Calculated properties

## tetragonal ordered Sr0.8Ba0.2Te (space group I4/mmm)
PET-OMat-S (machine-learned potential) results
wavenumber of the lowest-lying optical phonon at the Brillouin zone centre (negative if imaginary): 28.42 cm⁻¹
directionally averaged lattice thermal conductivity κ_L at 300 K: 4.699 W m⁻¹ K⁻¹
phonon thermal conductivity perpendicular to the c-axis at 300 K: 5.425 W m⁻¹ K⁻¹
average lattice thermal conductivity of the isotopically pure crystal at 300 K: 4.790 W m⁻¹ K⁻¹

## tetragonal CoNiIn2 (space group P4/mmm)
DFT (LDA) results
remark: doubtful: it includes the strain energy of another functional's geometry
formation energy per atom: 0.05 eV per atom